{"compound": "3C-silicon carbide", "system": "Te atom occupying a C lattice site, q = +2", "method": "r2SCAN + T-matrix", "remark": "not checked against measurements; the defect's scattering is probably a little low; a charged defect's resonance can depend on the cell's size", "lowest resonant phonon-scattering frequency, sharp or broad, from the scattering phase shifts [THz]": 4.2}